Formula	Case	Functional	Remark	Result
amorphous MoO$_3$ with 4.1 OH/nm² (model of the native oxide on Mo)	MoO2Cl2 adsorbed on a full inhibitor layer of butylphosphonic acid (bound by BuPO3H2 + OH* → PC4H10O3* + H2O; 3.4 per nm²), slab cell with a surface area of 1.46 nm²	HSE06-D3(BJ)//r2SCAN+rVV10	not checked against measurements; one patch of a glass that a learned potential made	energy of molecular adsorption, with negative values meaning bound -0.71 eV
pair of neutral O and Au atoms in vacuum	lowest electronic state obtained, classical binary collision, repulsive part of the potential only, energy in the centre-of-mass frame	scalar-relativistic MP2	not checked against measurements	diffusion cross section at 100 eV 2.99 Å²; diffusion cross section at 300 eV 1.85 Å²; diffusion cross section at 1000 eV 0.973 Å²; diffusion cross section at 3000 eV 0.473 Å²
gas-phase reaction SiH3(NH2) → SiH2(NH2) + H	-	a collision-limit estimate on PBE0-D3(BJ)	not checked against measurements	log10(k∞,max/s⁻¹) at 200 °C -22.9; log10(k∞,max/s⁻¹) at 300 °C -16.0; log10(k∞,max/s⁻¹) at 400 °C -11.1
slab of Si(110) whose top-layer atoms are each capped with one H	etch step (*Si)(*SiH)SiF2 + HF(g) + NH3(g) → (*SiH)SiF3 + *SiH + NH3(g) (HF breaking the Si-Si back bond, with NH3 as the proton's relay; once the site has reacted with 1 HF), 1.25 nm² slab model	r2SCAN+rVV10	its k-points omit Γ, so the gap may be too wide	E$_{HOMO}$ − E$_{vac}$ of the slab before reaction -5.50 eV; pre-reaction lowest unoccupied energy level of the slab with respect to vacuum -3.45 eV; highest occupied energy level of the slab relative to vacuum after the reaction step and removal of any gaseous product -5.77 eV; lowest unoccupied energy level of the slab relative to vacuum after the reaction step and removal of any gaseous product -3.66 eV
polar orthorhombic (Pca21) HfO$_2$ with Sn on 6.25% of the cation sites	ε$_{biax}$ = -2%, (111) film, one Hf$_{30}$Sn$_2$O$_{64}$ SQS, monodomain, axes: 1 long, 3 along P (P = 0 in fluorite)	LDA	not checked against measurements	e33 -1.93 C m⁻²; e31 -1.13 C m⁻²; e32 -1.46 C m⁻²; e15 -0.10 C m⁻²; e24 0.69 C m⁻²
Ni substituting for Mo in free-standing monolayer 2H-MoS$_2$	-	rev-vdW-DF2	such values missed their lab check	(+/0) level relative to the valence band maximum 0.18 eV; (+/0) level's depth below the conduction band minimum 1.55 eV; defect level ε(+1/0) with respect to the vacuum level -5.98 eV; (0/−) level relative to the valence band maximum 1.21 eV; (0/−) level's depth below the conduction band minimum 0.51 eV; defect level ε(0/-1) with respect to the vacuum level -4.95 eV
bare NiAl(110)	S atom (bonded to H and C, and to Ni of the surface) of intact adsorbed BuSH, coverage 1.08 per nm²	r2SCAN ΔSCF on r2SCAN+rVV10 geometries	not checked against measurements	core-level S 2p3/2 binding-energy shift (relative to S bonded to H and C in gaseous BuSH, after adding the adsorbate-free surface's work function) -0.57 eV; initial-state part of the S 2p3/2 shift (relative to S bonded to H and C in gaseous BuSH, after adding the adsorbate-free surface's work function) 2.36 eV; final-state (screening) part of the S 2p3/2 shift (relative to S bonded to H and C in gaseous BuSH, after adding the adsorbate-free surface's work function) -2.93 eV
3-hexyne adsorbed on hydroxylated monoclinic ZrO2(-111), with 4.5 bridging OH per nm²	coverage 0.75 per nm², intact	rev-vdW-DF2//r2SCAN+rVV10	not checked against measurements	E$_{ad}$ (negative values indicate attraction to the surface) -0.67 eV